[DFT-PBEsol] stibnite Sb₂S₃ [Pnma], Cr substituting for Sb (3-fold site), 1 in every 16 substituted: cell spin magnetic moment = 3 μB, maximum local spin moment = 3.275 μB
[DFT-PBEsol] rhombohedral Ti₃La₄O₁₂ [R3̄], Cd substituting for La (6-fold site), 1 in every 8 substituted (remark: doubtful: the moment doesn't fit the electron count, so bands are partly filled on this k-mesh): cell spin magnetic moment = 0.899 μB, maximum local spin moment = 0.054 μB
[r2SCAN+rVV10] WMo3Se4Te4 [Pmm2], Ta substituting for Mo (site 3 of 3), 1 in 6: cell spin magnetic moment = 0.923 μB, maximum local spin moment = 0.283 μB
[r2SCAN+D3(BJ)] MoSSe [P3m1], As substituting for Se (site 1 of 3), 8.33% As (remark: doubtful: the moment doesn't fit the electron count, so bands are partly filled on this k-mesh): cell spin magnetic moment = 0.750 μB, maximum local spin moment = 0.129 μB
[DFT (r2SCAN)] tetragonal HgCdGeSe₄ [I4̄], neutral Hg vacancy defect, 35-atom supercell: cell spin magnetic moment = 2 μB, maximum local spin moment = 0.284 μB
[DFT (LDA)] orthorhombic CuSiO₃ [Pmma], Sc substituting for Cu, Sc doping level: 12.5% (remark: not the ground state; doubtful: the moment doesn't fit the electron count, so bands are partly filled on this k-mesh): cell spin magnetic moment = 1.693 μB, maximum local spin moment = 0.518 μB
[DFT-PBEsol] monoclinic SiGe₂N₄ [P2₁/m], In substituting for Ge (site 2 of 2), 1 in every 8 substituted (remark: doubtful: the moment doesn't fit the electron count, so bands are partly filled on this k-mesh): cell spin magnetic moment = 0.851 μB, maximum local spin moment = 0.161 μB
[BLYP] langasite-type Sr₃Fe₃Si₂NbO₁₄, Ge substituting for Si, 1 in every 6 substituted (remark: not the ground state): cell spin magnetic moment = 45 μB, maximum local spin moment = 3.911 μB
[M05-2X] Ti₂Gd₂O₇ pyrochlore, Sc substituting for Ti, 1 in every 8 substituted: cell spin magnetic moment = 55 μB, maximum local spin moment = 6.979 μB
[DFT (r2SCAN)] monoclinic InMgF₅ [C2/c], Pb substituting for In, 1 in every 4 substituted: cell spin magnetic moment = 1 μB, maximum local spin moment = 0.236 μB
[DFT (LDA)] trigonal SbTeCl [P3m1], neutral antisite Te on the Cl sublattice, 27-atom supercell (remark: doubtful: the moment doesn't fit the electron count, so bands are partly filled on this k-mesh): cell spin magnetic moment = 0.662 μB, maximum local spin moment = 0.130 μB
[r2SCAN+rVV10] rhombohedral NbCsCl₆ [R3̄m], Ti substituting for Nb, 1 in every 4 substituted: cell spin magnetic moment = 1 μB, maximum local spin moment = 0.118 μB
[DFT-PBEsol] rhombohedral Sc₂C₃N₆ [R3̄c], Ti substituting for Sc, 1 in every 8 substituted: cell spin magnetic moment = 1 μB, maximum local spin moment = 0.678 μB
[AK13] geikielite (TiMgO₃) [R3̄], Cu substituting for Ti, Cu doping level: 12.5%: cell spin magnetic moment = 1 μB, maximum local spin moment = 0.449 μB
[DFT-PBEsol] tetragonal Sr₂RaF₆ [I4/mmm], neutral Ra vacancy defect, 36-atom supercell: cell spin magnetic moment = 2 μB, maximum local spin moment = 0.160 μB
[DFT-PBEsol] LiNbO3-type TiNiO₃, As substituting for O, 1 in every 24 substituted (remark: not the ground state): cell spin magnetic moment = 13 μB, maximum local spin moment = 1.481 μB
[r2SCAN+D3(BJ)] trigonal Sn₂S₃Se [P3m1], Bi substituting for Se (site 2 of 2), Bi doping level: 25% (remark: doubtful): cell spin magnetic moment = 0.247 μB, maximum local spin moment = 0.078 μB
[r2SCAN+D3(BJ)] orthorhombic CaSr₃S₄ [Cmmm], N substituting for S (next to 1 Ca and 5 Sr), 1 in every 16 substituted: cell spin magnetic moment = 1 μB, maximum local spin moment = 0.869 μB
[SCAN+rVV10] Na3Mn2SbO6 [C2/m], Pb substituting for Mn, 1 in 6: cell spin magnetic moment = 5 μB, maximum local spin moment = 4.511 μB
[DFT-PBEsol] orthorhombic ZnNi₂SrF₈ [Cmmm], S substituting for F (next to 2 Ni and 1 Zn), 1 in every 32 substituted: cell spin magnetic moment = 17 μB, maximum local spin moment = 1.682 μB
[SCAN+rVV10] monoclinic AlPSe₃ [C2/m], neutral Se vacancy defect (next to 2 Al and 1 P), 30-atom supercell (remark: doubtful: the moment doesn't fit the electron count, so bands are partly filled on this k-mesh): cell spin magnetic moment = 1 μB, maximum local spin moment = 0.344 μB
[r2SCAN+rVV10] cubic NiIrRa₂O₆ [Fm3̄m], neutral Ni self-interstitial, 30-atom supercell: cell spin magnetic moment = 13 μB, maximum local spin moment = 1.736 μB
[r2SCAN+D3(BJ)] tetragonal BiSO [I4/mmm], neutral Bi vacancy defect, 30-atom supercell (remark: doubtful: the moment doesn't fit the electron count, so bands are partly filled on this k-mesh): cell spin magnetic moment = 2.704 μB, maximum local spin moment = 0.203 μB
[r2SCAN+rVV10] AlN [F-43m], Ni substituting for Al, 1 in 27: cell spin magnetic moment = 3 μB, maximum local spin moment = 1.740 μB